Computed values

PBE+D3(BJ) gives ordered Ge0.5Sn2.5N4 (space group Pm) (remark: doubtful: it includes the strain energy of another functional's geometry) a formation enthalpy of 0.2 eV per atom.
DFT (LDA) gives ordered Cd0.5Hg0.5S0.5Te0.5 (space group Pmm2) a formation enthalpy of -0.3 eV per atom.
DFT-PBE gives NaAsF4 (space group R-3m) a formation enthalpy of -2.2 eV per atom.
LAK predicts that HfNbTi2Si4 (space group Pmmm) (remark: doubtful: it includes the strain energy of another functional's geometry) has a formation enthalpy of -0.4 eV per atom.
DFT-PBE predicts that Sr2ZrNbO6 (space group P4/mmm) (remark: doubtful: it includes the strain energy of another functional's geometry) has a formation enthalpy of -3.0 eV per atom.
r2SCAN+D4 predicts that wurtzite cadmium selenide has a formation enthalpy of -0.7 eV per atom. Experimentally, it has a formation enthalpy of -136.1 kJ/mol (298 K).
DFT (LDA) predicts that calcium digermanide (CaGe2) (space group P63mc) (remark: doubtful: it includes the strain energy of another functional's geometry) has a formation enthalpy of -0.6 eV per atom.
DFT-PBE predicts that Pb3Se2Te (space group C2/m) (C2/m ordering) has a formation enthalpy of -0.5 eV per atom.
DFT-PBEsol gives Hg3Se2 (space group P-421m) a formation enthalpy of 0.0 eV per atom.
TPSS predicts that ordered Ge0.5Si0.5O2 (space group Imm2) has a formation enthalpy of -2.2 eV per atom.
DFT-PBE predicts that PbSrZr2O6 (space group Amm2) has a formation enthalpy of -2.9 eV per atom.
DFT (LDA) gives AgPd6AuSn4 (space group P-3m1) (remark: doubtful: it includes the strain energy of another functional's geometry) a formation enthalpy of -0.4 eV per atom.
DFT-PBE gives BaLaBi (space group I4/mmm) a formation enthalpy of -0.8 eV per atom.
SevenNet-l3i5 (machine-learned potential) gives Li2YInO4 (space group I-4m2) a formation enthalpy of -2.3 eV per atom.
MACE-MPA-0 (machine-learned potential) gives BaSnHfTiO6 (space group F-43m) a formation enthalpy of -2.9 eV per atom.
DFT-r2SCAN gives AsNbO4 (space group Cmmm) a formation enthalpy of -1.9 eV per atom.